Q: What does HSE06 on r2SCAN geometries give for a Zn atom (neighbours O at 1.94, 1.97, 2.04, 2.18 and 2.26 Å; nearest metal Zn at 2.81 Å; 4.53 Å from the defect) at an O vacancy (charge +1; the missing O was bonded to 1 In, 1 Ga and 1 Zn; nearest metals Ga at 1.9 Å, In at 2.1 Å, Zn at 2.7 Å, Zn at 2.8 Å and Zn at 3.4 Å) in low-density a-InGaZnO4 (ρ = 5.53 g/cm³) (remark: a learned potential made the glass; it may ionize in a larger cell; this form is never the stable one in HSE06)?
A: The Ns↑ − Ns↓ in the atom's PAW sphere is 0.006 electrons, the p contribution to the atom's net spin in its projector augmented-wave (PAW) sphere is 0.004 electrons and the d-projected spin population within the atomic PAW sphere is 0.001 electrons.

Task: estimate the ωB97M-V//ωB97X-D3(BJ) result for the H-loss channel forming InBr2⁻ in DEA to gaseous InHBr2 (remark: not checked against measurements).
Answer: 0 K thermochemical threshold energy -0.49 eV

Q: What does hybrid DFT (HSE06) give for H interstitial near the amorphous Al2O3/amorphous In3GaZn2O8 interface (d = 0.5 Å from interface 2 into a-Al2O3, bonding: 1 O (q = +1), 1 In + 1 Zn (q = -1)) (remark: one site in one model; one charge is only metastable; its depth differs with its charge; this method missed its lab check)?
A: The (+1/-1) charge transition level above the VBM of amorphous Al2O3 is 4.00 eV and the (+1/-1) charge transition level below the CBM of amorphous Al2O3 is 1.44 eV.

Task: estimate the rev-vdW-DF2 result for the reaction Al(hfac)(CH3)2* → Al(hfac)(CH3)* + CH3* on Rh(111) (hfac: hexafluoroacetylacetonate) (remark: the barrier may be far too high, as the path may not begin at the reactant's lowest pose; the path may not begin at the reactant's pose).
Answer: r(Al···C) of the scissile bond in the transition structure 2.08 Å, ν‡ (magnitude of the imaginary frequency, fixed slab) 65 cm⁻¹, Bader charge on the adsorbate in the transition state (net) -0.64 e and ZPE correction to the forward barrier 0.00 eV

Task: estimate the a collision-limit estimate on CCSD(T)//PBE0-D3(BJ) with Lindemann falloff result for the gas-phase reaction Ir(CH2CHCHCH2)Cp → IrCp + CH2CHCHCH2 (remark: not checked against measurements; the products need a change of spin).
Answer: log10(k_max / s⁻¹) at 300 °C in 100 Pa N2, with k_max an upper bound on the rate constant -21.5

Q: What does r2SCAN on r2SCAN+rVV10 geometries give for a surface Si atom (bonded to 3 O, and to Cl of the adsorbate; 1.5 Å below the adsorbate-free surface's top heavy atom) beside reacted Si2Cl6 (split into Cl5Si2 (on O) and Cl (on Si)) on amorphous SiO2 after drying, with 1.4 free OH/nm² and exposed, strained Si centers (at a coverage of 0.69/nm²) (remark: one small patch, and a learned potential made the glass; the surface is metastable, as it has a lower form; other products may be lower)?
A: The Q_Bader of Si (ground state) is 3.17 e and the final-state partial charge on Si from Bader analysis, including the charge of the core hole is 3.25 e.

Task: estimate the PBE0-D3(BJ)//ωB97X-D3(BJ) result for the gas-phase dissociative electron attachment e⁻ + GaBr → Ga⁻ + Br (remark: not checked against measurements; an atom's spin-orbit lowering may be too small).
Answer: 0 K thermochemical threshold energy 3.84 eV

Task: estimate the PBEsol ΔSCF on r2SCAN+rVV10 geometries result for a surface O atom (bonded to 3 Al, and to P of the adsorbate; level with the adsorbate-free surface's top heavy atom; one of 3 alike) beside reacted PCl3 (split into P (on O) and 3 × Cl (on Al)) on bare α-Al2O3(0001) (coverage 0.73 per nm²) (remark: its lab check passed, but had no case like this; other products may be lower).
Answer: O 1s BE (vs. E_vac of the adsorbate-free surface, one-point calibration to experiment) 537.35 eV and O 1s relative binding energy (substrate line set to zero) 1.89 eV

Task: estimate the PBEsol ΔSCF on r2SCAN+rVV10 geometries result for a C atom (in C6H18HfN3; bonded to 3 H and N; one of 6 alike) of the adsorbed product of the step Ge-H* + Hf(NMe2)4 → Ge-Hf(NMe2)3* + HNMe2 on dimerized Ge(100) (2×1) with a monolayer of H, one on each dimer atom (at a coverage of 0.78/nm²) (remark: its lab check passed, but had no case like this; the product may have lower forms).
Answer: C 1s BE (vs. E_vac of the adsorbate-free surface, one-point calibration to experiment) 290.84 eV

Task: estimate the DFT (PBEsol) result for the L12 Al3Sc(111) / 3 atomic planes of N-terminated rock-salt TiN(111) / L12 Al3Sc(111) junction (in bottom-up order, commensurate supercell of 1:4:1 surface cells, at most 2.3% strain, no twist between close-packed rows, electrodes mutually aligned) (remark: the same calculation in r2SCAN missed its lab check; an idealized interface).
Answer: Wad between TiN and the overlying Al3Sc 4.44 J m-2

Task: estimate the rev-vdW-DF2 result for H adatom on clean Re(0001) (surface coverage 0.95 /nm²) (remark: the same calculation in r2SCAN+rVV10 missed its lab check).
Answer: Ead (negative values indicate attraction to the surface) -3.18 eV and binding energy relative to ½ H2 (negative = more stable than ½ H2) -0.75 eV

Q: What does r2SCAN+rVV10 give for a free-standing (011) film of 8 cation layers cut from polar orthorhombic (Pca21) HfO2 (polar axis c, with 5 H2O taken up on each face per 37 Å² cell) (remark: not checked against measurements)?
A: The ECN of cation layer 7 from the P+ surface is 6.7 and the ECN of cation layer 8 from the P+ surface is 6.5.

Q: What does harmonic transition-state theory on RPBE//rev-vdW-DF2 give for the reaction CH3CH* → CH3C* + H* on Si-terminated NbSi2(10-12)?
A: The base-10 logarithm of the forward reaction rate constant in s⁻¹ at 200 °C is 8.2, the base-10 logarithm of the forward reaction rate constant in s⁻¹ at 300 °C is 9.1, the base-10 logarithm of the forward reaction rate constant in s⁻¹ at 400 °C is 9.7 and the log10 of the reverse reaction rate per site in s⁻¹ at unit coverages and 300 °C is 7.2.

Task: estimate the rev-vdW-DF2//r2SCAN+rVV10 result for the reaction HfCp(NMe2)3 → C11H22HfN3* + H* (by C-H scission; HfCp(NMe2)3 = (cyclopentadienyl)tris(dimethylamido)hafnium) at a full inhibitor layer of butanoic acid (bound by nPrCOOH → C4H7O* + O* + ½ H2; 4.0 per nm²), less one molecule per cell, on clean W(110) (slab cell with a surface area of 1.48 nm²) (remark: not checked against measurements).
Answer: transition-state energy referenced to the reactants at infinite separation -0.47 eV, activation energy Ea referenced to the adsorbed state 0.92 eV, inhibitor-induced shift in transition-state energy (inhibited minus uninhibited surface, each at its best site) 2.20 eV and reaction energy from the separated reactants to the adsorbed products -1.28 eV

Q: What does r2SCAN + dilute-defect thermodynamics give for CaSi in #63 (Ca excess of 0.2 at.%) (remark: this method missed its lab check on diffusion in compounds; a lower path may exist; uses lower magnetic states in which it wasn't relaxed)?
A: The Q_eff (E_f + Em) for diffusion via Si vacancies, ∥ a, 300 °C is 3.62 eV, the Q_eff ∥ a (300 °C, Ca antisite-vacancy pair, formation + migration) is 2.43 eV, the Q_eff ∥ a (300 °C, Si antisite-vacancy pair, formation + migration) is 8.52 eV, the effective Ea of diffusion by the divacancy mechanism at 300 °C, a direction, sum of formation and migration energies is 4.68 eV and the effective diffusion activation energy Ea at 300 °C, Si self-interstitial mechanism, a direction, sum of formation and migration energies is 4.52 eV.

Task: estimate the PBE0-D3(BJ)/SMD//B3LYP-D4 with no outer waters result for the aqueous conversion of [In(NO3)2(H2O)4]⁺ (octahedral, singlet, ligand bound by 2 O) to [In(NO3)2(H2O)4]⁺ (pentagonal bipyramidal, singlet, ligand bound by 3 O) (ligand, in any protonation state: nitrate) (remark: not checked against measurements).
Answer: standard Gibbs energy change (ΔG°, 25 °C) -5.7 kJ/mol

Task: estimate the optB88-vdW//r2SCAN+rVV10 result for dimethylbis(methylcyclopentadienyl)hafnium adsorbed on β-Si3N4(0001) surface with OH and NH densities of 6.0 and 6.0 nm⁻², respectively (slab cell with a surface area of 1.50 nm²) (remark: not checked against measurements; the slab has a lower form).
Answer: adsorption energy of the intact molecule, negative when bound -0.92 eV

Task: estimate the CCSD(T) with measured sublimation enthalpies and rev-vdW-DF2's formation energy of the solid result for the reaction 3 MoH2Cp2(g) + SiH3CH3(g) → Mo3Si(s) + 31/5 CpH(g) + 12/5 H2(g).
Answer: ΔH(298 K) of reaction -0.81 eV

Q: What does r2SCAN+rVV10 give for AlMe2Cl on clean Cu(111) (undissociated, 1.14 molecules/nm²)?
A: The net Bader charge of the adsorbate is 0.05 e and the adsorption-induced work function change is -0.08 eV.

Task: estimate the DFT (r2SCAN) result for C15 Al2Y (remark: not checked against measurements).
Answer: squared Drude plasma energy 13.8 eV²

Task: estimate the HSE06 + Boltzmann transport with a constant mean free path result for LaIr2As2 in #129 (DFT-r2SCAN optimised crystal structure) (remark: the same calculation in r2SCAN missed its lab check).
Answer: ordinary Hall effect (OHE) coefficient in a weak a-axis magnetic field at 295 K (negative for electrons) 1.78 ×10⁻¹⁰ m³/C, 295 K low-field ordinary Hall coefficient (B along c, electrons negative, holes positive) 5.55 ×10⁻¹⁰ m³/C and 295 K ordinary Hall coeff. (low field, avg. over directions, − for electrons, + for holes) 3.04 ×10⁻¹⁰ m³/C

Q: What does r2SCAN+rVV10 give for rock-salt Ga0.75Sc0.25N doped with 16.7 at.% Lu (cation basis) (fully relaxed, single Ga28Sc12Lu8N48 SQS)?
A: The effective coordination number around Ga is 5.6, the mean bond length around Ga is 2.139 Å, the effective coordination number around Sc is 5.9, the mean bond length around Sc is 2.215 Å, the effective coordination number around Lu is 5.9 and the mean bond length around Lu is 2.269 Å.

Q: What does r2SCAN + T-matrix and Boltzmann transport give for substitutional indium on the beryllium site in wurtzite BeO (defect charge +1, conc. 1E20 cm-3, w/o free-carrier scattering, directional avg.) (remark: this method missed its lab check on dopants that give free carriers; the defect's scattering is probably a little low)?
A: The phonon thermal conductivity at 300 K with defect-induced force-constant changes but no mass difference is 182 W m⁻¹ K⁻¹.

Q: What does PBE0-D3(BJ)//ωB97X-D3(BJ) give for the gas-phase DI channel e⁻ + ZnCl(NSi2H6) → 2e⁻ + Zn(NSi2H6)⁺ + Cl (remark: not checked against measurements)?
A: The 0 K thermochemical threshold energy is 12.64 eV.

Q: What does B3LYP-D4/C-PCM give for the fourth transition state in the aqueous cleavage of the Si-N bond of Si(NH2)F2-N(SiH3)2 (a cluster model of silicon nitride) by water (helped by H3PO4) (3 further explicit waters, etchant at 1 mol/L, associative path; at this point: Si-O breaks and H transfer)?
A: The distance between the central Si and the leaving N is 1.767 Å and the magnitude of the unstable-mode frequency is 80 cm⁻¹.

Task: estimate the DFT (r2SCAN) result for substitutional fluorine on the oxygen site next to a lanthanum-site vacancy in hexagonal La2O3 in #164 (global-minimum configuration found for each charge state) (remark: not checked against measurements).
Answer: relaxation volume in charge state -4 with the Fermi level at the valence band maximum 11.2 Å^3, relaxation volume (charge state -4, electron reservoir at the CBM) 10.0 Å^3, change in formation energy per unit tensile biaxial strain in the (001) plane for charge state -4 with the Fermi level at the valence band maximum -290 meV/%, strain derivative of the defect formation energy for uniaxial stress along [100] (tensile strain positive), charge state -4, EF at the VBM, minimum over defect orientations -62 meV/% and max. dE_f/dε over orientations (uniaxial stress ∥ [100], tensile ε > 0, q = -4, EF = E_VBM) -53 meV/%

Q: What does hybrid DFT (HSE06) give for O interstitial near the amorphous HfO2/amorphous In3GaZn2O8 interface (0.4 Å into the amorphous In3GaZn2O8 from interface 1, bonded to 1 Hf + 1 O + 2 Zn at charge 0, bonded to 2 In + 2 Zn at charge -2, Fermi level at the VBM of amorphous In3GaZn2O8, against O2 molecules) (remark: one site in one model; not checked against measurements)?
A: The formation energy (q = 0) is 1.01 eV.

Q: What does HSE06 on r2SCAN geometries give for an O atom (bonded to 2 In and 1 Ga at 1.88 to 2.16 Å) in amorphous In-Ga-Zn oxide (In:Ga:Zn = 3:1:1) (defect-free, quenched sample 4) (remark: such values missed their lab check; a learned potential made the glass)?
A: The ¹⁷O quadrupole coupling constant (C_Q) is -3.98 MHz.

Task: estimate the r2SCAN+rVV10 with PBEsol's Born charges and ε∞ result for MgO (rock salt) ((111) film clamped to the lattice of VN, space group R-3m, pseudocubic axes a ≤ b ≤ c, single domain at 0 K and fixed strain) (remark: not checked against measurements; r2SCAN+rVV10 misses the rise in permittivity seen in real (Be,Mg)O films).
Answer: secant permittivity along the film normal between ±1 MV/cm 8.55, out-of-plane ΔP at 1 MV/cm 0.67 μC/cm² and stored energy density U (E = 1 MV/cm, out of plane) 0.33 J/cm³

Task: estimate the ωB97X-D3(BJ) result for gaseous HfMeF⁺ (doublet, cation of: fluoro(methyl)hafnium).
Answer: Hirshfeld charge on Hf 1.19 e, net Hirshfeld charge on the Me ligand -0.01 e, Hirshfeld charge on F -0.18 e, spin population (Hirshfeld) of the hafnium atom 0.96, Hirshfeld spin population on the methyl ligand 0.03 and spin population (Hirshfeld) of the fluorine atom 0.01

Task: estimate the RPBE result for Si at the coincidence interface of Ru(0001) with Si-terminated 3C-SiC(111) (one solute atom per 0.76 nm², with SiC strained 1.4% and 1.4% to fit a 4:3 surface-cell match at 30° rotation) (remark: the same calculation in r2SCAN missed its lab check; an idealized interface, with no sites tried inside the SiC).
Answer: change in ideal work of separation per segregant atom, Rice-Wang thermodynamic model, segregant on the Ru fracture surface (negative if embrittling) -0.54 eV

Q: What does r2SCAN+rVV10 give for the reaction O-H* + HfCl4 → O-HfCl3* + HCl on amorphous MoO3 with 4.1 × 10¹⁴ OH/cm² (model of Mo native oxide) (slab cell with a surface area of 1.46 nm²) (remark: this method missed its lab check on barriers; one patch of a glass that a learned potential made)?
A: The activation energy Ea referenced to the adsorbed state is 0.48 eV and the transition-state energy referenced to the reactants at infinite separation is -0.68 eV.